Computed values

r²SCAN gives Lu2CH2 (space group P-3m1) a formation energy of -0.72 eV per atom. r²SCAN+U predicts that CeNi(BO3)2 (space group R-3) has a formation energy of -2.70 eV per atom. r²SCAN gives Ru16Ca7SiO48 (space group #8) a formation energy of -1.62 eV per atom. r²SCAN predicts that MoAl8Ca3O16 (space group #1) has a formation energy of -3.12 eV per atom. r²SCAN gives Ti4CaN5 (space group #87) a formation energy of -1.71 eV per atom. r²SCAN predicts that VTi3N4 (space group #221) has a formation energy of -1.79 eV per atom. r²SCAN+rVV10 predicts that GaY3C (space group #221) has a formation energy of -0.61 eV per atom. r²SCAN+rVV10 gives AlAg2BS4 (space group #82) a formation energy of -0.61 eV per atom. r²SCAN+rVV10 gives InZr3N (space group #221) a formation energy of -1.00 eV per atom. r²SCAN+rVV10 gives La4S2Br3 (space group P-3m1) a formation energy of -2.15 eV per atom. r²SCAN gives ZnCu2SiTe3S (space group #1) a formation energy of -0.31 eV per atom. r²SCAN+rVV10 gives CrNaCs2F6 (space group #166) a formation energy of -3.20 eV per atom. r²SCAN+rVV10 gives MnCdI4 (space group #12) a formation energy of -0.75 eV per atom. r²SCAN+rVV10 predicts that Al9Ni2Mg3 (space group #71) has a formation energy of -0.12 eV per atom. r²SCAN+rVV10 predicts that thiospinel Zr2CuS4 has a formation energy of -1.55 eV per atom. r²SCAN+D4 predicts that Cd2TeI3 (space group #14) has a formation energy of -0.60 eV per atom. r²SCAN gives tetragonal Ta2Bi2SrO9 a formation energy of -2.58 eV per atom. r²SCAN+rVV10 gives CdBa2Se3 (space group #62) a formation energy of -1.87 eV per atom. r²SCAN predicts that IrFe7 (space group #187) has a formation energy of 0.09 eV per atom. r²SCAN+rVV10 gives GaNaBr4 (space group #62) a formation energy of -1.25 eV per atom. GGA-PBEsol predicts that CrNb2B2 (space group #127) has a formation energy of -0.69 eV per atom. r²SCAN+U gives NpCrSr2O6 (space group #12) a formation energy of -3.09 eV per atom. r²SCAN predicts that MgSr2P2 (space group #36) has a formation energy of -1.23 eV per atom. r²SCAN+rVV10 gives CrPSe3 (space group #12) a formation energy of -0.45 eV per atom.